{"formula": "CuO2Sr", "sg": "No. 123", "case": "on the lattice of CaCuO2", "xc": "DFT-r2SCAN", "net magnetic moment μ [μB/atom]": 0.00}
{"formula": "Co6Fe2La3Ru", "sg": "No. 12", "xc": "DFT-r2SCAN", "net magnetic moment μ [μB/atom]": 1.06}